| crystal | symmetry | case | method | remark | lowest optical phonon frequency at Γ (imaginary shown as negative) [cm-1] |
|---|---|---|---|---|---|
| perovskite potassium tantalate | - | -2.4% strain applied along the [001] axis | DFT (PBEsol) | doubtful: two programs disagree under PBEsol | -108.0 |
| Ba2Mg3In | R-3m | - | HSE06 hybrid DFT | - | 74.66 |
| Y2RuAl | P4/mmm | - | HSE06 hybrid DFT | - | 112.9 |
| ordered Si0.5Ge0.5 | R-3m | - | PET-OMat-S (machine-learned potential) | - | 53.28 |